First-principles data

crystal; case; method; remark; result
diffusion of the Al interstitial or interstitialcy along the Σ5 (210)[001] symmetric tilt grain boundary in diamond-cubic Si; charge state +1; PBEsol; "not checked against measurements; no finite-size charge correction; not relaxed in its magnetic state"; migration barrier along the easiest direction, referenced to bulk -0.61 eV
diffusion of the Ni self-interstitial along the metastable form of the coincidence interface of Si-terminated NiSi2(111) with N-terminated TiN(111); coincidence-site match of 7:12 surface cells, θ = 10.9°, TiN strain -2.8%, -2.8%; RPBE; "the same calculation in r2SCAN missed its lab check; an idealized interface; the defect's lowest form includes an antisite, and might come apart; a path might leave an antisite behind; the clean interface may be only metastable"; "migration barrier along the easiest direction, referenced to bulk 0.06 eV; migration barrier in the easiest direction minus the bulk's, plus the segregation energy -1.71 eV"
diffusion of the Si self-interstitial along the coincidence interface of B20 CoSi(001) with Ti-terminated TiN(111); coincidence-site match of 6:15 surface cells, θ = 0°, TiN strain 1.5%, -2.4%; r2SCAN; "this method missed its lab check; an idealized interface; the host has moments that may be an artifact; not relaxed in its magnetic state; the defect's lowest form includes an antisite, and might come apart; the interface was relaxed in a higher electronic state"; "migration barrier along the easiest direction, referenced to bulk 1.36 eV; migration barrier in the easiest direction minus the bulk's, plus the segregation energy -3.24 eV"
diffusion of the Al self-interstitial along the coincidence interface of Al-terminated θ-CuAl2(001) with O-terminated α-quartz SiO2(0001); coincidence-site match of 3:5 surface cells, θ = 15°, SiO2 strain 3.5%, -0.4%; RPBE; "the same calculation in r2SCAN missed its lab check; an idealized interface; may depend on the cell's width; the defect's lowest form includes an antisite, and might come apart"; "migration barrier along the easiest direction, referenced to bulk 0.30 eV; migration barrier in the easiest direction minus the bulk's, plus the segregation energy -0.78 eV"
diffusion of the Si self-interstitial along the (111) twin boundary in MnP-type NiSi; -; PBEsol; "not checked against measurements; the defect's lowest form includes an antisite, and might come apart"; "migration barrier along the easiest direction, referenced to bulk 0.55 eV; migration barrier in the easiest direction minus the bulk's, plus the segregation energy -1.49 eV"
diffusion of the Si self-interstitial along the coincidence interface of Si-terminated CoSi2(111) with N-terminated WC-type TaN(0001); matched at 7:12 surface cells, rotated by 10.9°, TaN strained by -2.2% and -2.2%; RPBE; "the same calculation in r2SCAN missed its lab check; an idealized interface; a path might leave an antisite behind; the defect's lowest form includes an antisite, and might come apart; a lower structure may exist; the clean interface may be only metastable"; "migration barrier along the easiest direction, referenced to bulk -0.34 eV; migration barrier in the easiest direction minus the bulk's, plus the segregation energy -2.48 eV"